{"compound": "Ba₄Ti₂O₇", "space_group": "C2/m, No. 12", "method": "r2SCAN", "formation energy [eV per atom]": -3.06}
{"compound": "CaLaAgS₃", "space_group": "C2/m, No. 12", "method": "r2SCAN+rVV10", "formation energy [eV per atom]": -1.85}
{"compound": "Na₆Ge₂O₇", "space_group": "C2, No. 5", "method": "r2SCAN", "formation energy [eV per atom]": -1.88}
{"compound": "MnAlSi", "space_group": "F222, No. 22", "method": "PBE", "formation energy [eV per atom]": -0.33}
{"compound": "Ca₂FeTcO₆", "space_group": "P2₁/c, No. 14", "method": "r2SCAN", "formation energy [eV per atom]": -2.36}
{"compound": "Na2PbTiO4", "space_group": "Pc", "system": "no spin", "method": "r2SCAN", "formation energy [eV per atom]": -2.23}
{"compound": "V₂CoB₂", "space_group": "Immm, No. 71", "method": "r2SCAN", "formation energy [eV per atom]": -0.64}
{"compound": "ZnIr₂Te₂Se₂", "space_group": "I4₁md, No. 109", "method": "r2SCAN", "formation energy [eV per atom]": -0.40}
{"compound": "NaCuS", "space_group": "Pnma, No. 62", "method": "r2SCAN", "formation energy [eV per atom]": -0.80}
{"compound": "CoFeGaO4", "space_group": "P4122", "method": "r2SCAN+U", "formation energy [eV per atom]": -1.76}
{"compound": "calcium-ferrite-type CaCo₂O₄", "method": "r2SCAN+U", "formation energy [eV per atom]": -1.84}
{"compound": "Na₃ReO₅", "space_group": "P3₁21, No. 152", "method": "HSE06", "formation energy [eV per atom]": -1.76}
{"compound": "LiPbBr₃", "space_group": "R3c, No. 161", "method": "r2SCAN", "formation energy [eV per atom]": -1.32}
{"compound": "LiMn₂PdN", "space_group": "P4/mmm, No. 123", "method": "r2SCAN", "formation energy [eV per atom]": -0.57}
{"compound": "KTlI₂", "space_group": "P6̄m2, No. 187", "method": "r2SCAN", "formation energy [eV per atom]": -1.17}
{"compound": "Ni₄Al₄GeSi", "space_group": "P3m1, No. 156", "method": "r2SCAN", "formation energy [eV per atom]": -0.56}
{"compound": "ScGeSi", "space_group": "Cmcm, No. 63", "method": "r2SCAN+rVV10", "formation energy [eV per atom]": -0.55}
{"compound": "Gd₆CoTe₂", "space_group": "P6̄2m, No. 189", "method": "r2SCAN", "formation energy [eV per atom]": -0.72}
{"compound": "LaHSe", "space_group": "P63/mmc", "method": "PBE", "formation energy [eV per atom]": -1.52}
{"compound": "NaLi7", "space_group": "Fm-3m", "method": "r2SCAN", "formation energy [eV per atom]": 0.02}
{"compound": "CoScN", "space_group": "P4/nmm", "method": "r2SCAN", "formation energy [eV per atom]": -1.23}
{"compound": "GeAsSe", "space_group": "Pnna, No. 52", "method": "r2SCAN+rVV10", "formation energy [eV per atom]": -0.20}
{"compound": "CsInH₄", "space_group": "I4̄2m, No. 121", "method": "r2SCAN", "formation energy [eV per atom]": -0.13}
{"compound": "CsNaSn₂", "space_group": "Pbca, No. 61", "method": "r2SCAN", "formation energy [eV per atom]": -0.35}